{"formula": "Mn2As2Se5S3", "sg": "P1", "xc": "MACE-MPA-0 (machine-learned potential)", "remark": "doubtful: it includes the strain energy of another functional's geometry", "mixing energy relative to MnAsSe4 and MnAsS4 in the C2/m structure [meV/atom]": -3.395}
{"formula": "MnAsSeS3", "sg": "P-1, no. 2", "xc": "DFT-LDA", "remark": "doubtful: it includes the strain energy of another functional's geometry", "mixing energy relative to MnAsSe4 and MnAsS4 in the C2/m structure [meV/atom]": 8.770}